Simulation summary

HfBaSb$_2$O$_8$ (P$\bar{3}$m1); r2SCAN meta-GGA; mean electron effective mass: 0.44 m_e
Rb2PbCd2S4 (C2/m); PET-MAD-S 1.6 (machine-learned potential); volume: 29 Å³/atom